Computed values

| Compound | Symmetry | System | lab value | Method | Remark | Result |
|---|---|---|---|---|---|---|
| trigonal CMoZr | #157 | - | - | MS1 | - | N(E) within ~0.2 eV of EF 0.592 states/eV per atom |
| Ta2NbMoS8 | Pmm2 | - | - | rVV10 | - | N(E) within ~0.4 eV of EF 0.585 states/eV per atom; isotropic shear modulus μ (Hill approximation) 26.47 GPa; Hill Young's modulus EH 68.23 GPa; isotropic Poisson ratio (VRH) 0.289 |
| chalcopyrite CdP2Si | - | [100] axis strained uniaxially by +0.5% | - | DFT-LDA | - | mean atomic volume 20.4 Å³/atom |
| cubic Ir3V | #221 | with the lattice vectors of TiIr3 | - | DFT-LDA | - | calculated VBM–CBM gap 0.00 eV |
| tetragonal HgRuZr2 | #123 | - | - | PET-OMat-S (machine-learned potential) | - | minimum optical phonon frequency ω_min at the Γ point (imaginary modes negative) 72.65 cm^-1 |
| monoclinic LaNbO4 | #14 | - | LaNbO4 (C2/c): refractive index = 2.2 (at 589 nm, greatest principal value) | DFT (PBEsol) | - | minimum optical phonon frequency ω_min at the Γ point (imaginary modes negative) -170.7 cm^-1; direction-averaged optical dielectric constant 5.689; directionally averaged long-wavelength refractive index 2.385 |
| monoclinic BrCsF2 | #12 | - | - | HSE06 hybrid DFT | - | calculated VBM–CBM gap 4.91 eV |
| monoclinic Ag2CsKO4 | #5 | - | - | HSE06+BSE | - | binding energy of the lowest Q = 0 exciton 2.100 eV; first bright exciton energy EX 2.301 eV |
| PbLaS2F | P4/nmm | - | - | optPBE-vdW | - | mean atomic volume 24.8 Å³/atom |
| tetragonal Au2NbV | #123 | +0.75% isotropic strain within the (110) plane | - | HSE06 hybrid DFT | - | minimum optical phonon frequency ω_min at the Γ point (imaginary modes negative) 69.71 cm^-1 |
| tetragonal GaNbO4 | #82 | - | - | r2SCAN meta-GGA | - | minimum optical phonon frequency ω_min at the Γ point (imaginary modes negative) 13.57 cm^-1; direction-averaged optical dielectric constant 2.352; directionally averaged long-wavelength refractive index 1.534; optical anisotropy Δn (ne − no) 0.000 |
| TiNiGe | P-62m | - | - | MACE-MPA-0 (machine-learned potential) | - | mean atomic volume 14.0 Å³/atom |
| tetragonal AsCa4OP | #107 | - | - | vdW-DF | - | calculated VBM–CBM gap 1.43 eV |
| tetragonal LuSe8V2Y | #82 | - | - | DFT (PBEsol) | doubtful: differences from other cells or methods may come from unequal k-meshes, smearings or other settings | maximum zone-centre vibrational frequency of the computational cell 340.9 cm^-1 |
| rhombohedral AlB4N4P | #160 | shear strain of +2.4% between the [11-20] and [1-100] directions | - | rev-vdW-DF2 | - | calculated VBM–CBM gap 0.00 eV |
| tetragonal Mg3S4Se2Zn3 | #99 | with the lattice vectors of Mg3Cd3S4Se2 | - | GW (G₀W₀@HSE06) | - | calculated lowest direct band-gap energy E_dir 2.042 eV |
| orthorhombic Br4Na2Pb | #65 | - | - | TASK | - | calculated VBM–CBM gap 4.82 eV |
| wurtzite InP | P63mc | -0.8% biaxial strain in the (11-20) plane | - | DFT (PBEsol) | - | minimum optical phonon frequency ω_min at the Γ point (imaginary modes negative) 48.25 cm^-1 |
| orthorhombic HfSi2Ti | #38 | - | - | r2SCAN+SOC | - | N(E) within ~0.2 eV of EF 0.288 states/eV per atom; average Fermi velocity 3.903 10⁵ m/s |
| trigonal C3Ti2V | #164 | - | - | PET-OMAD-S (machine-learned potential) | without LO-TO splitting | top zone-centre optical mode 687 cm^-1 |
| monoclinic Ga2N5Sc3 | #12 | with the lattice vectors of Sc3In2N5 | - | HSE06 hybrid DFT | - | calculated lowest direct band-gap energy E_dir 2.602 eV |
| AuSnIn2 | Pm | on the lattice of AuAgIn2 | - | N12 | - | N(E) within ~0.2 eV of EF 0.377 states/eV per atom; average Fermi velocity 9.860 10⁵ m/s |
| monoclinic Cu2Ga2STe3 | #5 | shear strain of +3.6% between the [100] and [010] directions | - | PET-OMat-S+D3(BJ) (machine-learned potential) | - | strain energy per atom 3.626 meV atom⁻¹; σ_shear 1.328 GPa |
| trigonal AgGaS2 | #156 | - | AgGaS2 (chalcopyrite, I-42d): electronic permittivity = 5.7, refractive index = 2.4 (mid-infrared) | DFT (PBEsol) | doubtful | direction-averaged optical dielectric constant 10.86; directionally averaged long-wavelength refractive index 3.296 |
| cubic CaCs2H6Sr | #225 | - | - | r2SCAN meta-GGA | - | average electron effective mass 0.46 mₑ |
| triclinic Nb2O8Pd3 | #2 | with the lattice vectors of Cu3Nb2O8 | - | r2SCAN meta-GGA | - | calculated VBM–CBM gap 0.00 eV |
| hexagonal HgInSe | #187 | - | - | HSE06 hybrid DFT | - | calculated VBM–CBM gap 0.68 eV |
| cubic Ge2Pt | #225 | with the lattice vectors of PtSn2 | - | DFT-LDA | - | N(E) within ~0.2 eV of EF 0.561 states/eV per atom |
| monoclinic LiLu3Na2S6 | #12 | - | - | WC | doubtful: it includes the strain energy of another functional's geometry | formation energy -1.87 eV atom⁻¹ |
| monoclinic CoSn3Y2 | #8 | - | - | r2SCAN meta-GGA | - | electrical resistivity at 300 K 79.0 μΩ-cm |
| orthorhombic Ga2InP2Sb | #44 | [010] axis strained uniaxially by -1.5% | - | HSE06 hybrid DFT | - | calculated lowest direct band-gap energy E_dir 0.881 eV; strain energy per atom 1.909 meV atom⁻¹; uniaxial stress (+ tensile, − compressive) -1.660 GPa |
| orthorhombic Ca2CoIn4Ni | #38 | - | - | r2SCAN meta-GGA | doubtful: a missing or small moment may come from starting with too little spin, or none | mean atomic volume 21.3 Å³/atom |